DFT results

We ran PBEsol on LaPd3Sn (space group #74) and found that its ΔH_f is -0.68 eV atom⁻¹.